dimerized Si(100) (2×1) precovered with one H per dimer atom and loaded with an additional 5.1 HF per nm², recoil ejection of H from the surface, outermost H atom with 1 H-Si bond to the surface, 4.345 eV recoil along the outward surface normal, 1.18 nm² cell, 0 K, single trajectory / r2SCAN molecular dynamics / magnetization integrated over the atomic spheres of the H at 1.93 fs 0.00 μ_B / magnetization integrated over the atomic spheres of the H at 4.25 fs 0.00 μ_B / magnetization integrated over the atomic spheres of the H at 7.39 fs 0.28 μ_B / magnetization integrated over the atomic spheres of the H at 12.28 fs 0.34 μ_B / magnetization integrated over the atomic spheres of the H at 18.38 fs 0.37 μ_B